According to r2SCAN+rVV10, a surface C atom (bonded to 3 H, and to C of the adsorbate; 1.8 Å below the adsorbate-free surface's top heavy atom) beside reacted benzaldehyde (turned into C8H9O (with CH3 from the slab, on Si)) on amorphous SiO₂ with 4.1 Si-CH₃ groups/nm² (adsorbate coverage of 0.69 per nm²) (remark: one small patch, and a learned potential made the glass; other products may be lower) has a bond length d(C-H) of 1.09 Å and a distance from C to the bonded C atom of the adsorbate of 1.52 Å.